Calculated properties

At the r2SCAN meta-GGA level, Cr₂BaF₇ (space group C2) shows a formation energy of -3.35 eV/atom.
According to r2SCAN meta-GGA, Os₃Sb₂As₄ (space group P2₁/c) has a magnetic moment per atom of 0.00 μ_B/atom.
According to r2SCAN meta-GGA, AlCuPt (space group P2/m) has a density of 11.72 g cm⁻³, a cohesive energy E_c of 5.04 eV/atom and an electronic density of states at the Fermi level N(E_F) of 0.303 per eV per atom.
According to r2SCAN meta-GGA, PuBa₂PoO₆ (space group C2/m) has a calculated electronic band gap of 1.02 eV.
According to r2SCAN+U, Cs3Co2Fe2O8 (space group P1) has an E_compound − E_competing phases of 47 meV atom⁻¹.
According to HSE06 hybrid DFT, magnesium boron nitride (space group P6₃/m) has a calculated electronic band gap of 3.20 eV.
At the r2SCAN+U level, LiCo2MnO4 (space group P-1) shows an average volume per atom of 9.3 Å3/atom.
In the lab, ZnTe (F-43m) shows a bulk modulus of 50 GPa. At the r2SCAN+rVV10 level, ZnTe (space group P6422) shows a compression modulus of 57 GPa.
According to HSE06 hybrid DFT, Zn2SnS4 (space group I-42m) has a calculated minimum direct band gap of 2.80 eV.
According to r2SCAN+rVV10, K₃Sb₂Te₃ (space group R3) has a relative mass taken up as O₂ in the first step of 3.2 %.
At the r2SCAN+rVV10 level, LiClO₄·H₂O (space group P1) shows an average volume per atom of 12.4 Å3/atom.
At the r2SCAN+U+rVV10 level, FeLiRb₂Cl₆ (space group P4/mbm) shows a magnetic moment per atom of 0.00 μ_B/atom.